{"compound": "PtAu2In6", "space_group": "Immm, #71", "method": "r2SCAN", "C11 [GPa]": 124, "C12 [GPa]": 68.7, "C13 [GPa]": 61.8, "C22 [GPa]": 116, "C23 [GPa]": 69.2, "C33 [GPa]": 123}
{"compound": "GaAlS3", "space_group": "Cc, #9", "method": "r2SCAN", "conduction-band effective mass [m₀]": 0.45}
{"compound": "FeCo5", "space_group": "Cmmm, #65", "method": "r2SCAN", "saturation magnetization [T]": 2.17, "spin polarization at EF [%]": -65}
{"compound": "Y2Pd4GaGe3", "space_group": "P-4m2, #115", "method": "r2SCAN", "rigidity modulus [GPa]": 35.6, "Young's modulus (Y) [GPa]": 97.6, "Poisson coefficient": 0.37, "ρ [g cm⁻³]": 8.13, "B [GPa]": 126, "universal anisotropy": 0.42}
{"compound": "Gd3BiSn4O14", "space_group": "R-3m, #166", "method": "r2SCAN", "Bi NQCC (absolute value) [MHz]": 212, "highest ν_NQR(Bi) [MHz]": 35.3}
{"compound": "Mg2Au5", "space_group": "C2/c", "method": "r2SCAN", "volume-specific absorption cross-section σ_abs/V of a small sphere in H₂O (400–700 nm) [μm²/μm³]": 23, "volume-specific absorption cross-section σ_abs/V of a small sphere in H₂O (700–1350 nm) [μm²/μm³]": 2.0}
{"compound": "strontium lutetium oxide", "space_group": "Fd-3m, #227", "method": "r2SCAN", "linear pressure coefficient of Eg [meV/GPa]": 23.5, "calculated slope of Eg versus the natural logarithm of volume [eV]": -2.94, "calculated V(∂Eg^dir/∂V) [eV]": -2.84, "B [GPa]": 125}
{"compound": "Ag2In2TeS3", "space_group": "C2", "method": "r2SCAN+rVV10", "Vzz(Te) [×10²¹ V/m²]": -27.9, "electric field gradient asymmetry η at the tellurium nucleus": 0.61}